crystal; space group; case; theory; remark; result; observed
CuBa2Te3; P-6; -; PW91; -; cell volume per atom 49.0 Å^3/atom; -
Mo4S3; R-3m; -; SevenNet-0 (machine-learned potential); doubtful: it includes the strain energy of another functional's geometry; ΔHf -0.07 eV atom⁻¹; -
Tl2NiPbTe4; I-42m; -; DFT (LDA); -; DOS within ~0.2 eV of EF 0.687 states/eV per atom; -
GeSiO4; Cmmm; +1% uniaxial strain along [010]; GW (G0W0@PBEsol); -; computed direct band gap 4.975 eV; -
Ti2MgNiO6; R3; -; DFT (PBEsol); doubtful; effective mass of electrons 3.29 m_e; -
Cu2InAlO4; P2/m; -; DFT (PBEsol); without LO-TO splitting; highest optical phonon frequency at Γ 702 cm-1; -
ZrMg2SiO6; R3; -; DFT (r2SCAN); -; cell volume per atom 9.9 Å^3/atom; -
L10 FeNi; -; (001) in-plane biaxial strain of -2%; EAM (force field); -; "total energy per atom referenced to zero strain 5.292 meV per atom; avg. in-plane stress (+ = tension) -4.423 GPa"; -
Zr2PbBaO6; P4/mmm; uniaxial strain ε = -4.5% along [110]; GLLB-SC; doubtful; effective mass of electrons 0.54 m_e; -
TiZrSi2; Pmmm; -; r²SCAN+rVV10; doubtful: it includes the strain energy of another functional's geometry; ΔHf -0.53 eV atom⁻¹; -
gallium phosphide; R-3m; under biaxial strain of +1% in the (11-20) plane, other dimensions fixed; hybrid DFT (HSE06); -; computed band gap Eg 1.40 eV; unstrained GaP (phase not stated): band gap 2.2 eV (probably indirect, optical absorption)
GaAuTe2; I4/mcm; -; PET-MAD-S 1.6 (machine-learned potential); doubtful: it relaxed to a cell whose proportions differ from the given one's by over 8%; ΔHf 0.05 eV atom⁻¹; -